Q: What does B3LYP-D4/C-PCM with 12 explicit outer waters give for [Fe(C6H4O2)(H2O)4] in water (octahedral, quintet, ligand bound by 2 phenolic O; ligand, in any protonation state: catecholate)?
A: The mean bond length from Fe to the ligand's phenolic O is 2.109 Å, the average iron–water bond length is 2.200 angstrom, the number of H-bonds donated by the solute to the outer waters is 8 and the number of HOH···solute hydrogen bonds from the outer waters is 5.

Q: What does B3LYP-D4/C-PCM with 12 explicit outer waters give for [Fe(C6H5O)(H2O)5]²⁺(aq) (octahedral, sextet, ligand bound by 1 phenolic O; ligand, in any protonation state: phenolate) (remark: a ligand is largely a radical, so the oxidation state is only formal)?
A: The mean bond length from Fe to the ligand's phenolic O is 1.865 Å, the average iron–water bond length is 2.119 angstrom, the number of H-bonds donated by the solute to the outer waters is 10 and the number of HOH···solute hydrogen bonds from the outer waters is 3.